DFT results

Q: What does r²SCAN+SOC give for YPd2Sn2 (space group P4/nmm, no. 129) (remark: doubtful: it includes the strain energy of another functional's geometry)?
A: The heat of formation is -0.74 eV/atom.

Q: What does r²SCANh give for neutral V_N (next to 3 In and 1 Sc) in ScInAlN3 (space group P3m1, no. 156) (48-atom supercell)?
A: The calculated largest gap near E_F is 1.421 eV and the calculated E_LUMO − E_HOMO is 0.000 eV.

Task: estimate the r²SCAN+D3(BJ) result for KLi6TaO6 (space group R-3m, no. 166).
Answer: calculated largest gap near E_F 5.073 eV and calculated E_LUMO − E_HOMO 5.073 eV

Task: estimate the LAK result for Sc6Al2N (space group Fm-3m).
Answer: electronic DOS in a window of about ±0.4 eV centered on the Fermi energy 0.821 states/eV per atom

Q: What does MACE-MPA-0 (machine-learned potential) give for ordered In0.8Ga0.2As (space group I-4, no. 82)?
A: The atomic volume is 28.5 Å^3/atom.

Q: What does GGA-PBEsol give for CaCu2As2 (space group P4/nmm)?
A: The electronic DOS in a window of about ±0.2 eV centered on the Fermi energy is 0.268 states/eV per atom, the G_Hill is 35.01 GPa, the modulus of elasticity (Hill average) is 93.11 GPa, the elastic tensor component C11 is 123.3 GPa, the elastic tensor component C12 is 74.92 GPa and the elastic tensor component C13 is 69.48 GPa.

Q: What does r²SCAN+SOC give for T′-La2CuO4 (space group I4/mmm)?
A: The electronic DOS in a window of about ±0.4 eV centered on the Fermi energy is 0.145 states/eV per atom.

Q: What does r²SCAN+SOC give for W substituting for Pa in PaP2 (space group P4/nmm) (1 in 8) (remark: doubtful: it includes the strain energy of another functional's geometry)?
A: The substitution energy is 4.23 eV.

Q: What does GGA-PBEsol give for S substituting for N in CrWCN (space group P3m1) (1 in 9)?
A: The electronic DOS in a window of about ±0.4 eV centered on the Fermi energy is 0.516 states/eV per atom.

Q: What does rev-vdW-DF2 give for the (1 0 1) Pt4Au surface (space group I4/m, no. 87) (10.0 Å thick layer)?
A: The vacuum work function is 5.49 eV.

Q: What does SevenNet-l3i5 (machine-learned potential) give for MgCd8 (space group I4/mmm, no. 139)?
A: The atomic volume is 22.4 Å^3/atom.

Q: What does BEEF-vdW give for the (10-10) surface of Ti3IrCo2 (space group P-3m1) (7.3 Å film) (remark: doubtful)?
A: The vacuum work function is 4.18 eV.

Q: What does r²SCAN give for In2GaAlS6 (space group C2/c)?
A: The calculated band gap is 1.74 eV.

Q: What does HSE give for MgZnGe4O10 (space group C2, no. 5)?
A: The mixing energy relative to MgGe2O5 and ZnGe2O5 in the C2/c structure is 0.223 meV atom⁻¹.

Q: What does TASK give for Mn2IrCo2AuAl2 (space group P-4m2, no. 115)?
A: The magnetization M is 1.27 μB/atom.

Task: estimate the vdW-DF-C09 result for the (110) surface of Zr2Ta2Rh (space group I4/mmm) (9.4 Å film) (remark: doubtful: it includes the strain energy of another functional's geometry).
Answer: surface energy σ 2.47 J m⁻²

Task: estimate the r²SCAN+D3(BJ) result for the (1 0 1) rutile-type calcium chloride surface (13.9 Å thick layer) (remark: doubtful: the cells may differ in a second way, such as a distortion that only some of them made, so their differences needn't come from the stated change).
Answer: surface energy σ 0.42 J m⁻²

Q: What does r²SCAN give for Sc2PdCu (space group P4/mmm, no. 123)?
A: The electronic DOS in a window of about ±0.2 eV centered on the Fermi energy is 0.646 states/eV per atom and the Fermi velocity averaged over the Fermi surface is 5.412 10⁵ m/s.

Task: estimate the HSE result for the (11-20) SnSi3CGe3 surface (space group R3m, no. 160) (7.6 Å thick layer).
Answer: calculated band gap 0.31 eV

Q: What does r²SCAN give for neutral Hf_Ga (site 1 of 3) in HfFe6Ga6 (space group Immm, no. 71) (26-atom cell, chemical potentials of the pure elements)?
A: The defect formation enthalpy ΔH_f is -0.17 eV.

Q: What does HSE give for Mn_Nb in NbPdCu4 (space group F-43m, no. 216) (substitution level 1/4)?
A: The electronic DOS in a window of about ±0.4 eV centered on the Fermi energy is 0.355 states/eV per atom, the spin polarization near the Fermi level is -0.73 %, the M_tot per cell is 4.228 Bohr magnetons and the highest spin magnetic moment among all atomic sites is 4.527 Bohr magnetons.

Q: What does HSE give for CuAl2Se4 (space group I-42m, no. 121)?
A: The calculated band gap is 0.00 eV.

Q: What does GGA-PBEsol give for Cs3KIn6 (space group I-4m2) (remark: doubtful: the cell and its end members may not have kept one structure)?
A: The mixing energy relative to Cs2In3 and K2In3 in the I4/mmm structure is 4.540 meV atom⁻¹.

Q: What does SevenNet-l3i5 (machine-learned potential) give for V5Ir4Pt (space group P4/mmm)?
A: The heat of formation is -0.51 eV/atom.

Q: What does SevenNet-l3i5 (machine-learned potential) give for PtSbAs (space group P21/c, no. 14)?
A: The G_Hill is 27.50 GPa, the modulus of elasticity (Hill average) is 76.02 GPa, the Poisson's ratio (Voigt–Reuss–Hill average) is 0.382, the longitudinal sound velocity v_l (polycrystalline) is 3.805 km s⁻¹, the polycrystalline shear wave velocity is 1.661 km s⁻¹ and the elastic Debye temperature θ_D is 200.1 K.

Task: estimate the r²SCAN result for the (11-20) surface of CuGeAsSe (space group R3m) (3.9 Å film).
Answer: valence band maximum below the vacuum level 5.33 eV

Q: What does r²SCAN give for the (1 1 1) Na2PdH6 surface (space group Fm-3m, no. 225) (16.7 Å thick layer)?
A: The valence band maximum below the vacuum level is 5.96 eV.

Q: What does r²SCAN give for Au2Ag (space group Fddd, no. 70)?
A: The unit cell dimension a is 5.915 angstrom, the lattice parameter b is 5.916 angstrom and the lattice parameter c is 23.93 angstrom.

Task: estimate the HSE result for the (11-20) surface of InAlTe2 (space group R3m) (10.1 Å film) (remark: doubtful: this k-mesh is coarse for a metal).
Answer: valence band maximum below the vacuum level 4.97 eV

Task: estimate the GW (G0W0@r²SCAN) result for NaAg11Sb4O16 (space group P2, no. 3).
Answer: calculated band gap 1.12 eV

Q: What does r²SCAN give for a neutral P vacancy in Sc8P3Te3S (space group R-3m) (30-atom cell)?
A: The average outward relaxation of the first-neighbor shell around the defect is 0.003 angstrom and the largest displacement of a host atom is 0.043 angstrom.

Task: estimate the r²SCAN result for W substituting for Mo in Mo2Ru3Ni (space group P-6m2) (12.5% W) (remark: doubtful).
Answer: M_tot per cell 3.254 Bohr magnetons